Simulation summary

* LaYO3 (lanthanum yttrium oxide) (P3m1, trigonal), (10-10) biaxial strain, ε = +2.25%: PBE theoretical electronic band gap 4.0 eV
* AuSb2 (gold diantimonide) (Pa-3, cubic): PET-OMAD-S (machine-learned potential) E_f -0.1 eV per atom; vs observed: formation enthalpy = -19.5 kJ/mol (298 K)
* Al3NAs2 (I-4m2): PW91 mean atomic volume 18 Å³/atom
* CdSiCS (P3m1), -1% uniaxial strain along [0001]: PW91 theoretical electronic band gap 0.8 eV
* ordered W0.5Mo0.5S2 (Cm, monoclinic): GLLB-SC orientationally averaged effective hole mass (harmonic average) 0.730 m0
* PbGa2O4 (Cc, monoclinic), (001) in-plane biaxial strain of +1.5%, no out-of-plane cell relaxation: GLLB-SC (remark: doubtful) orientationally averaged effective hole mass (harmonic average) 2.537 m0
* SrIn2P2 (P6_3/mmc, hexagonal): PBE theoretical electronic band gap 0.4 eV
* Sb2Ga2PAs3 (Cm, monoclinic): PBEsol average nearest-neighbor distance at the 4-coordinate Sb site 2.811 Å
* ReNiSb (F-43m, cubic): PBEsol (remark: without LO-TO splitting) highest optical phonon frequency at Γ 212 1/cm
* Cs2Te3 (Cmc2_1, orthorhombic): PBEsol bulk modulus B 15 GPa
* In3Al2BN6 (P31m, trigonal): PET-MAD-S 1.6 (machine-learned potential) mean atomic volume 12 Å³/atom
* Sr2ZrHfO6 (I4/m, tetragonal), (110) biaxial strain, ε = +3%: PBEsol strain energy 26.70 meV per atom, mean in-plane normal stress in the tension-positive convention 10.12 GPa
* ScAlO3 (scandium aluminate) (R32, rhombohedral): SevenNet-l3i5 (machine-learned potential) E_f -3.2 eV per atom
* Fe3NiO4 (Pmmm, orthorhombic), (001) in-plane biaxial strain of +2%, no out-of-plane cell relaxation: LDA maximum local spin moment 3.663 μB
* HfZrTi4N6 (P3m1): PBE theoretical electronic band gap 0.0 eV
* YLuO3 (P-3m1): PBE ρ_calc 7.840 g/cm³, average nearest-neighbor distance ⟨d_NN⟩ 2.249 Å, lattice parameter along the a axis 3.618 Å, length of lattice vector c 11.65 Å, average nearest-neighbor distance at the 7-coordinate Y site 2.371 Å
* ZnPbCl6, atomically thin sheet: HSE06@PBE EA 6.0 eV
* Hf2TiP2O (I4/mmm, tetragonal): PBEsol mean atomic volume 15 Å³/atom
* Ta2O5 (Cmmm), -0.5% biaxial strain in the (010) plane: PBEsol orientationally averaged effective hole mass (harmonic average) 2.085 m0, strain energy 1.131 meV per atom, mean in-plane normal stress in the tension-positive convention -2.697 GPa
* ordered Hg0.5Zn0.5Te (R3m, rhombohedral), (0001) biaxial strain, ε = +3%: PBEsol lattice parameter along the a axis 4.580 Å, length of lattice vector c 21.39 Å, ρ_calc 6.682 g/cm³, average nearest-neighbor distance ⟨d_NN⟩ 2.703 Å, minimum distance from Hg to its nearest neighbors 2.814 Å, maximum first-shell Hg–neighbour separation r_max 2.817 Å
* PdNiP (P-62m, hexagonal): PBE mean atomic volume 13 Å³/atom
* K2PtSeS (Pmmm), -0.8% biaxial strain in the (001) plane: PBE0@PBE theoretical lowest direct bandgap 3.475 eV
* ordered Sn0.25Si0.75O2 (C2/m, monoclinic), (010) biaxial strain, ε = +2%: HSE06@PBE theoretical electronic band gap 5.1 eV
* Hf3N4 (hafnium(IV) nitride) (Fd-3m, cubic): PBEsol (remark: without LO-TO splitting) highest optical phonon frequency at Γ 813 1/cm
* Ru3Ir2Co (C2/m): PBE DOS within ~0.2 eV of E_F 1.036 states/eV per atom, spin polarization ratio near the Fermi energy -1.05 %, maximum local spin moment 0.685 μB
* rock-salt zinc oxide (Fm-3m, cubic), ε_[110] = +2%, uniaxial: PBEsol+D3 strain energy 2.662 meV per atom, tension-positive uniaxial stress 4.194 GPa
* NdLiOS (P4/nmm, tetragonal): PBEsol ρ_calc 5.183 g/cm³, average nearest-neighbor distance ⟨d_NN⟩ 2.347 Å, lattice parameter along the a axis 3.866 Å, length of lattice vector c 8.541 Å, average nearest-neighbor distance at the 8-coordinate Li site 2.575 Å
* CaGd2O4 (Fd-3m): PBE+U mean atomic volume 17 Å³/atom
* Zr3Si3N8 (Pm): PET-MAD-S 1.6 (machine-learned potential) E_f -1.3 eV per atom
* TiHf2NbS8 (Cmm2, orthorhombic): r²SCAN mean atomic volume 21 Å³/atom
* trigonal GST-147: LDA (remark: doubtful: the gap is so narrow that the bands may be crossed or inverted) theoretical electronic band gap 0.1 eV; vs observed: GeSb4Te7 (amorphous): optical gap = 0.5 eV (film, optical transmission)
* L10 NiFe (P4/mmm), started as Cmmm: PBE DOS within ~0.2 eV of E_F 0.632 states/eV per atom, mean carrier speed at the Fermi energy 4.505 10⁵ m/s, spin polarization ratio near the Fermi energy -47.38 %, maximum local spin moment 2.651 μB, energy per atom referenced to the CuPt-type structure -69.08 meV per atom; vs observed: Fe0.5Ni0.5 (alloy, Fm-3m): ordered moment = 2.6 μB (for Fe, neutron diffraction and magnetometry)